First-principles data

Within PBEsol, the band of the symmetric C-H stretch of CH3 bonded to Si (3 modes per cell) at the reacting site after the step SiMe3(NMe2) → SiMe3* + NMe2* on clean p(2×2)-reconstructed Si(100) surface with asymmetric dimers (1.2 nm² supercell) (remark: not checked against measurements; the product may have lower forms) is found to have an out-of-plane IR intensity per cell of 3.6 km/mol.
The band of the C-H stretch of CH bonded to three Si (one mode per cell) at the reacting site after the step SiH4(g) → SiH3* + H* (at an atom of a step's edge and the lower terrace's nearest (bare Si and bare C); with very narrow terraces) on otherwise H-covered 4H-SiC(000-1) with bilayer steps (2.6 nm² cell) was studied in r²SCAN+rVV10 (remark: not checked against measurements; the product may have lower forms), where its out-of-plane IR intensity per cell equals 0.0 km/mol.